Calculated properties

The (101) surface of Fe5B2P in I4/mcm (ending in half a plane of P over Fe) was studied in DFT-r2SCAN, where its outer atoms move out from slab middle (P) equals 0.03 Å.

The (101) surface of Rb3Mn2Cl7 in I4/mmm, no. 139 (top layer a half-occupied layer of Cl, then MnCl, Cl and Rb) was studied in r²SCAN+U+rVV10, where its outer atoms move out from slab middle (Cl) equals 0.10 Å.

Within r²SCAN+rVV10, the (100) surface of InTeSe3 in P2_1/m, no. 11 (top layer Se, then Te, Se and In) is found to have an outer atoms move out from slab middle (Se) of 0.53 Å.

Within DFT-r2SCAN, the (100) surface of inverse Heusler Fe2NiSi (top layer a half-occupied layer of FeSi, then FeNi) is found to have an outer atoms move out from slab middle (Fe) of -0.10 Å and an outer atoms move out from slab middle (Si) of -0.18 Å.

The (001) surface of La3V2N6 in I4/mmm, no. 139 (top layer N, then La) was studied in DFT-r2SCAN, where its outer atoms move out from slab middle (N) equals -0.02 Å.

Within DFT-r2SCAN, the (011) surface of Sc3SiS2 in Immm (ending in half a plane of Sc over S, Sc and Si) is found to have an outer atoms move out from slab middle (Sc) of -0.35 Å.

Within r²SCAN+rVV10, the (30-1) surface of Mg2Cd2TeSe3 in C2, no. 5 (top layer Mg2Cd2TeSe3, then Mg2Cd2TeSe3) is found to have an outer atoms move out from slab middle (Cd) of -0.53 Å, an outer atoms move out from slab middle (Se) of 0.12 Å, an outer atoms move out from slab middle (Mg) of -0.47 Å and an outer atoms move out from slab middle (Te) of 0.34 Å.

The (10-12) surface of LiBaSb in P6_3/mmc, no. 194 (top layer LiSb, then 2 Ba) was studied in r²SCAN+rVV10, where its outer atoms move out from slab middle (Li) equals 0.01 Å and its outer atoms move out from slab middle (Sb) equals -0.27 Å.

Within DFT-r2SCAN, the (110) surface of Gd2Ru2O7 in Fd-3m (ending in half a plane of GdRu over 2 O) is found to have an outer atoms move out from slab middle (Gd) of -0.17 Å and an outer atoms move out from slab middle (Ru) of -0.47 Å.

The (010) surface of Dy3GaS6 in Cmc2_1, no. 36 (top layer 2 S, then S) was studied in DFT-r2SCAN, where its outer atoms move out from slab middle (S) equals 0.22 Å.

The (010) surface of La3InO6 in Cmc21 (ending in 2 O over O and In) was studied in DFT-r2SCAN, where its outer atoms move out from slab middle (O) equals -0.68 Å.

The (10-10) surface of NiAs-type CuSn (top layer Sn, then 2 Cu) was studied in DFT-r2SCAN, where its outer atoms move out from slab middle (Sn) equals -0.16 Å.